According to transition-state theory on optB88-vdW//r²SCAN+rVV10, (1,3-cyclohexadiene)(p-cymene)ruthenium adsorbed on a full inhibitor layer of acetic acid (bound by AcOH + OH* → C2H3O2* + H2O; 3.4 per nm²), less one molecule per cell, on a-SiO2 with a surface OH coverage of 4.1 per nm² (1.45 nm² supercell) (remark: not checked against measurements; one patch of a glass that a learned potential made; the slab has a lower form; with estimated vibrations) has a Arrhenius activation energy of molecular desorption (250 °C) of 1.09 eV, a log10 of the rate constant of molecular desorption in s⁻¹ (150 °C) of 5.9, a log10 of the rate constant of molecular desorption in s⁻¹ (250 °C) of 8.4 and a log10 of the rate constant of molecular desorption in s⁻¹ (350 °C) of 10.1.
According to transition-state theory on ωB97M-V//r²SCAN+rVV10, Mo(CO)6 adsorbed on a full inhibitor layer of butanoic acid (bound by nPrCOOH + NH2* → C4H7O2* + NH3; 4.3 per nm²), less one molecule per cell, on NH2/NH-terminated amorphous Si3N4 (4.3 NH2/nm², 4.3 NH/nm²) (1.16 nm² supercell) (remark: not checked against measurements; one patch of a glass that a learned potential made; the slab has a lower form; with estimated vibrations) has a Arrhenius activation energy of molecular desorption (250 °C) of 0.58 eV, a log10 of the rate constant of molecular desorption in s⁻¹ (150 °C) of 9.5, a log10 of the rate constant of molecular desorption in s⁻¹ (250 °C) of 10.9 and a log10 of the rate constant of molecular desorption in s⁻¹ (350 °C) of 11.8.
According to transition-state theory on r²SCAN+rVV10, MoCl5 adsorbed on a full inhibitor layer of thiophene (bound by thiophene → C4H4S*; 2.7 per nm²), less one molecule per cell, on bare W(110) (1.48 nm² cell) (remark: not checked against measurements; with estimated vibrations) has a Arrhenius activation energy of molecular desorption (400 °C) of 4.43 eV, a log10 of the prefactor of molecular desorption in s⁻¹ (400 °C) of 18.7, a log10 of the rate constant of molecular desorption in s⁻¹ (250 °C) of -24.0, a log10 of the rate constant of molecular desorption in s⁻¹ (400 °C) of -14.5 and a log10 of the rate constant of molecular desorption in s⁻¹ (550 °C) of -8.5.
At the transition-state theory on ωB97M-V//r²SCAN+rVV10 level, tetrakis(dimethylamido)zirconium adsorbed on a-Al2O3 with a surface OH coverage of 7.2 per nm² (1.11 nm² supercell) (remark: not checked against measurements; crowded by its periodic images; includes a surface proton's move; one patch of a glass that a learned potential made; the slab has a lower form) shows a Arrhenius activation energy of molecular desorption (250 °C) of 2.23 eV, a log10 of the rate constant of molecular desorption in s⁻¹ (150 °C) of -2.7, a log10 of the rate constant of molecular desorption in s⁻¹ (250 °C) of 2.4, a log10 of the rate constant of molecular desorption in s⁻¹ (350 °C) of 5.8 and a log10 of the rate constant of molecular desorption in s⁻¹ (450 °C) of 8.3.
At the transition-state theory on r²SCAN+rVV10 level, MoO2Cl2 adsorbed on bare ruthenium(10-10) (0.92 nm² supercell) (remark: r2SCAN+rVV10's magnetism here may be an artefact) shows a Arrhenius activation energy of molecular desorption (250 °C) of 4.71 eV, a log10 of the prefactor of molecular desorption in s⁻¹ (250 °C) of 18.0, a log10 of the rate constant of molecular desorption in s⁻¹ (150 °C) of -38.2, a log10 of the rate constant of molecular desorption in s⁻¹ (250 °C) of -27.4, a log10 of the rate constant of molecular desorption in s⁻¹ (350 °C) of -20.2 and a log10 of the rate constant of molecular desorption in s⁻¹ (450 °C) of -14.9.